Calculated properties

Compound	Functional	Remark	Result
NaSbO3/PbTiO3 on LSAT(001)	a dielectric-dependent hybrid + spin-orbit coupling	-	Ev(NaSbO3) - Ev(PbTiO3) -2.21 eV; theoretical energy gap of NaSbO3 3.64 eV; theoretical energy gap of PbTiO3 2.30 eV
Ga0.375Al0.625N/AlN heterostructure, coherently strained to (0001)-oriented GaN	HSE06 + spin-orbit coupling	this method failed a lab check: barrier for holes	Ev(Al0.625Ga0.375N) - Ev(AlN) 0.152 eV
GaN/Ga0.3125Al0.6875N heterostructure, coherently strained to (0001)-oriented GaN	HSE06 + spin-orbit coupling	this method failed a lab check: barrier for holes	Ev(GaN) - Ev(Al0.6875Ga0.3125N) 0.412 eV
In0.125Ga0.875N/In0.375Ga0.625N on In0.125Ga0.875N(10−10)	HSE06 + spin-orbit coupling	this method failed a lab check: barrier for holes	Ev(In0.125Ga0.875N) - Ev(In0.375Ga0.625N) -0.221 eV
Ga0.375Al0.625N/GaN heterostructure, coherently strained to (10−10)-oriented GaN	HSE06 + spin-orbit coupling	this method failed a lab check: barrier for holes	Ev(Al0.625Ga0.375N) - Ev(GaN) -0.450 eV
Cd0.25Mg0.75S0.8125Se0.1875/Al0.8125In0.1875P heterostructure, coherently strained to (110)-oriented GaAs0.8125P0.1875	HSE06 + spin-orbit coupling	-	Ev(Cd0.25Mg0.75S0.8125Se0.1875) - Ev(In0.1875Al0.8125P) -1.18 eV; theoretical energy gap of Cd0.25Mg0.75S0.8125Se0.1875 3.44 eV; theoretical energy gap of Al0.8125In0.1875P 2.19 eV
Sn0.125Ge0.875/Ge0.625Si0.375 heterostructure, coherently strained to (001)-oriented Si0.5Ge0.5	HSE06 + spin-orbit coupling	-	Ev(Ge0.875Sn0.125) - Ev(Si0.375Ge0.625) 0.647 eV; theoretical energy gap of Ge0.625Si0.375 0.936 eV
Ga0.625Al0.375N/Ga0.875In0.125N heterostructure, coherently strained to (0001)-oriented Ga0.625Al0.375N	HSE06 + spin-orbit coupling	this method failed a lab check: barrier for holes	Ev(Al0.375Ga0.625N) - Ev(In0.125Ga0.875N) -0.486 eV
NaSbO3/PbGe0.75Hf0.25O3 heterostructure, coherently strained to (001)-oriented LSAT	a dielectric-dependent hybrid + spin-orbit coupling	-	Ev(NaSbO3) - Ev(PbHf0.25Ge0.75O3) -1.70 eV; theoretical energy gap of NaSbO3 3.63 eV; theoretical energy gap of PbGe0.75Hf0.25O3 3.13 eV
AgNbO3/CaSnO3 heterostructure, coherently strained to (001)-oriented KTa0.25Nb0.75O3	a dielectric-dependent hybrid + spin-orbit coupling	-	Ev(AgNbO3) - Ev(CaSnO3) 1.51 eV; theoretical energy gap of AgNbO3 2.24 eV; theoretical energy gap of CaSnO3 4.80 eV
Mg0.0625Zn0.9375Se/In0.4375Al0.375Ga0.1875P heterostructure, coherently strained to (110)-oriented In0.75Ga0.25P	HSE06 + spin-orbit coupling	-	Ev(Zn0.9375Mg0.0625Se) - Ev(In0.4375Al0.375Ga0.1875P) -0.413 eV; theoretical energy gap of Mg0.0625Zn0.9375Se 2.16 eV; theoretical energy gap of In0.4375Al0.375Ga0.1875P 2.03 eV
β-Al0.5In0.25Ga1.25O3/β-Ga0.75Al1.25O3 heterostructure, coherently strained to (010)-oriented β-Ga2O3	a dielectric-dependent hybrid + spin-orbit coupling	this method failed a lab check: barrier for holes	Ev(β-Al0.5In0.25Ga1.25O3) - Ev(β-Ga0.75Al1.25O3) 0.152 eV
β-Ga1.75In0.25O3/β-Al0.25In0.5Ga1.25O3 heterostructure, coherently strained to (−201)-oriented β-Al0.25In0.5Ga1.25O3	a dielectric-dependent hybrid + spin-orbit coupling	this method failed a lab check: barrier for holes	Ev(β-Ga1.75In0.25O3) - Ev(β-Al0.25In0.5Ga1.25O3) -0.188 eV
ZnO/Zn0.625Mg0.375O heterostructure, coherently strained to (10−10)-oriented Al0.5625Ga0.4375N	HSE06 + spin-orbit coupling	this method failed a lab check: barrier for holes	Ev(ZnO) - Ev(Mg0.375Zn0.625O) 0.404 eV
Ge/Ga0.75Al0.25As heterostructure, coherently strained to (110)-oriented GaAs	HSE06 + spin-orbit coupling	-	Ev(Ge) - Ev(Al0.25Ga0.75As) 0.738 eV; theoretical energy gap of Ge 0.711 eV; theoretical energy gap of Ga0.75Al0.25As 1.62 eV
Ge0.90625Si0.09375/ZnTe0.5625S0.4375 heterostructure, coherently strained to (110)-oriented GaAs	HSE06 + spin-orbit coupling	-	Ev(Si0.09375Ge0.90625) - Ev(ZnS0.4375Te0.5625) 0.928 eV; theoretical energy gap of Ge0.90625Si0.09375 0.745 eV; theoretical energy gap of ZnTe0.5625S0.4375 2.04 eV